Computed values

Formula, System, Functional, Result
"transition state 1 of the Si(GeH3)3-GeH3 + NH2O⁻ reaction in water (Si–Ge scission, cluster model of SiGe)", "3 further explicit waters, etchant at 1 mol/L, associative path; at this point: Si-O forms", ωB97M-V/SMD//B3LYP-D4, Si(central)–Ge(leaving) Wiberg index 0.97; IAO net charge q(Si) of the central atom 0.13 e; IAO charge q(Ge) of the leaving atom 0.25 e; Wiberg bond index of the forming Si–O bond 0.12
"first intermediate in the aqueous cleavage of the Si-Ge bond of SiH2-Ge on an edge of a ten-atom cage cut from silicon and capped with H, as on a (100) face, with Si elsewhere (a cluster model of SiGe) by HF2⁻", "3 further explicit waters, etchant at 1 mol/L, associative path; at this point: adduct", ωB97M-V/SMD//B3LYP-D4, Si(central)–Ge(leaving) Wiberg index 0.73; IAO net charge q(Si) of the central atom 0.58 e; IAO charge q(Ge) of the leaving atom -0.23 e; WBI of the newly formed Si–F bond 0.29
"the intermediate in the aqueous oxidation of the Si-Ge bond of Si(OH)-Ge at a corner of a ten-atom cage cut from silicon and capped with H, as on a (111) face, with Si elsewhere (a cluster model of SiGe) by peracetic acid", "3 further explicit waters, etchant at 1 mol/L, multistep oxidation; at this point: adduct", ωB97M-V/SMD//B3LYP-D4, Si(central)–Ge(leaving) Wiberg index 0.71; IAO net charge q(Si) of the central atom 0.78 e; IAO charge q(Ge) of the leaving atom -0.14 e
"first transition state in the aqueous cleavage of the Si-Ge bond of Si(OH)2-Ge on an edge of a ten-atom cage cut from silicon and capped with H, as on a (100) face, with Si elsewhere (a cluster model of SiGe) by HF", "3 further explicit waters, etchant at 1 mol/L, associative path; at this point: Si-F forms and H transfer", ωB97M-V/SMD//B3LYP-D4, Si(central)–Ge(leaving) Wiberg index 0.82; IAO net charge q(Si) of the central atom 1.22 e; IAO charge q(Ge) of the leaving atom -0.21 e; Wiberg bond index of the forming Si–F bond 0.19